crystal  space group  case  functional  result
GeSi<sub>2</sub>O<sub>6</sub>  C2, no. 5  (001) biaxial strain, ε = +0.8%  DFT-PBE  first-shell Ge bond distance (max.) 1.754 Å; lattice strain perpendicular to the (001) planes -0.325 %
Ge<sub>2</sub>Sb<sub>2</sub>Te<sub>5</sub>  Cm, no. 8  (001) biaxial strain, ε = +1%  DFT-PBEsol  first-shell Ge bond distance (max.) 3.180 Å; lattice strain perpendicular to the (001) planes -0.449 %
PdPt<sub>5</sub>Ge<sub>3</sub>  Amm2, no. 38  under an applied pressure of 4 GPa  DFT-PBEsol  first-shell Ge bond distance (max.) 2.713 Å; change in cell volume -1.825 %
GeSi<sub>3</sub>  Fmm2, no. 42  (100) biaxial strain, ε = +2%  DFT-PBE  first-shell Ge bond distance (max.) 2.490 Å; lattice strain perpendicular to the (100) planes -0.798 %
Ge<sub>3</sub>Si<sub>3</sub>N<sub>8</sub>  Imm2, no. 44  (001) biaxial strain, ε = +2%  DFT-PBE  first-shell Ge bond distance (max.) 2.028 Å; lattice strain perpendicular to the (001) planes -1.502 %
Pb<sub>2</sub>GeSiO<sub>8</sub>  Cmm2, no. 35  (010) biaxial strain, ε = +1%  DFT-PBEsol  first-shell Ge bond distance (max.) 2.007 Å; lattice strain perpendicular to the (010) planes -0.389 %
ZrNbSiGe  Pmm2, no. 25  under an applied pressure of 12 GPa  DFT (LDA)  first-shell Ge bond distance (max.) 3.106 Å; change in cell volume -7.164 %
Sn<sub>3</sub>PbGe<sub>4</sub>Si<sub>4</sub>  Cm, no. 8  uniaxial [010] strain of -0.5%  DFT-r2SCAN  first-shell Ge bond distance (max.) 2.662 Å; average strain perpendicular to the loading direction 0.105 %
SiGe  Pmm2, no. 25  -  DFT (LDA)  first-shell Ge bond distance (max.) 2.429 Å
GeSi<sub>2</sub>C<sub>2</sub>Sn  Imm2, no. 44  uniaxial [010] strain of +0.5%  DFT-PBEsol  first-shell Ge bond distance (max.) 2.461 Å; average strain perpendicular to the loading direction -0.094 %
RuCoNi<sub>2</sub>Ge<sub>4</sub>  Pm, no. 6  (001) biaxial strain, ε = -1.5%  DFT-PBEsol  first-shell Ge bond distance (max.) 2.793 Å; lattice strain perpendicular to the (001) planes 1.156 %
Pt<sub>4</sub>Ni<sub>4</sub>GeSi<sub>7</sub>  Pm, no. 6  (001) biaxial strain, ε = -1.2%  DFT-PBE  first-shell Ge bond distance (max.) 2.695 Å; lattice strain perpendicular to the (001) planes 0.911 %
SnGeSi<sub>2</sub>O<sub>8</sub>  P2/m, no. 10  (001) biaxial strain, ε = -0.75%  DFT-PBEsol  first-shell Ge bond distance (max.) 1.923 Å; lattice strain perpendicular to the (001) planes 0.832 %
CuGe3Te4  Cmmm  -0.8% uniaxial strain along [001]  DFT-PBE  first-shell Ge bond distance (max.) 3.009 Å; average strain perpendicular to the loading direction 0.248 %
GeSi<sub>3</sub>O<sub>8</sub>  C2, no. 5  (001) biaxial strain, ε = +1%  DFT-r2SCAN  first-shell Ge bond distance (max.) 1.739 Å
HfGeW2O10  Pmm2  -3% isotropic strain within the (001) plane  DFT-PBEsol  first-shell Ge bond distance (max.) 1.926 Å; lattice strain perpendicular to the (001) planes 1.714 %
Ge2BiSbTe5  Cm  -0.75% biaxial strain in the (001) plane  DFT-r2SCAN  first-shell Ge bond distance (max.) 3.419 Å; lattice strain perpendicular to the (001) planes 0.415 %
ZrPt<sub>3</sub>Si<sub>3</sub>Ge  Pm, no. 6  under an applied pressure of 8 GPa  DFT-PBEsol  first-shell Ge bond distance (max.) 2.764 Å; change in cell volume -4.702 %
GeSn5N8  Pm  +3% biaxial strain in the (001) plane  DFT-PBE  first-shell Ge bond distance (max.) 1.998 Å; lattice strain perpendicular to the (001) planes -2.878 %
Pd<sub>5</sub>PtGe<sub>3</sub>  Amm2, no. 38  -  DFT-PBEsol  first-shell Ge bond distance (max.) 2.719 Å
PdNi<sub>3</sub>GeSi<sub>3</sub>  Pm, no. 6  (100) biaxial strain, ε = +1%  DFT-r2SCAN  first-shell Ge bond distance (max.) 2.715 Å; lattice strain perpendicular to the (100) planes -0.806 %
Ir<sub>2</sub>GeSi  P2<sub>1</sub>, no. 4  (001) biaxial strain, ε = +1.5%  DFT-PBE  first-shell Ge bond distance (max.) 3.071 Å; lattice strain perpendicular to the (001) planes -1.657 %
Zr<sub>4</sub>GeSb<sub>7</sub>  Pm, no. 6  (001) biaxial strain, ε = -1.6%  DFT-r2SCAN  first-shell Ge bond distance (max.) 3.043 Å; lattice strain perpendicular to the (001) planes 0.993 %
orthorhombic PtGe  -  (001) biaxial strain, ε = +0.8%  DFT-r2SCAN  first-shell Ge bond distance (max.) 2.705 Å; lattice strain perpendicular to the (001) planes -0.872 %